DFT results

TeO2 (C2/c), +4.5% shear strain between [100] and [010] by r2SCAN+D3(BJ) => electron effective mass 0.47 electron masses
BaCu3InS4 (Ama2, No. 40) by PBEsol => electron effective mass 0.19 electron masses
Ag3Bi4La3 (I-43d, No. 220) by PBEsol => electron effective mass 0.29 electron masses
C8H12 (C2/c), at 4 GPa by HSE06+D3(BJ) => electron effective mass 1.05 electron masses